Computed values

formula, system, functional, remark, reactive adsorption energy E_ads vs. gas-phase adsorbate (more negative = stronger binding) [eV]
SiH2Cl2 adsorption on clean P4_2/mnm SnO2(110), "coverage 0.78 per nm², reacted: split into SiHCl2 (on O) and H (on O), 1 Si-H bond opened", r²SCAN+rVV10, "not checked against measurements; electrons probably enter the slab's conduction band, so it's sensitive to the cell and method; depends on the slab's thickness; other products may be lower", -3.48